ferroelectric orthorhombic hafnium(IV) oxide, Al replacing Hf adjacent to N replacing O, charge +3, spin 1/2, on the O site with 3 Hf at a mean 2.10 Å, about C1 symmetry, nucleus: Hf with 7 O at 2.06 to 2.29 Å, 3.08 Å from the atom with the most spin by PBEsol on HSE06 geometries (remark: the electron may be partly the host's own; the isotropic part lacks core polarization) => isotropic hyperfine coupling constant of ¹⁷⁷Hf 22.9 MHz, ¹⁷⁷Hf anisotropic hyperfine parameter b (A∥ = a + 2b) 3.31 MHz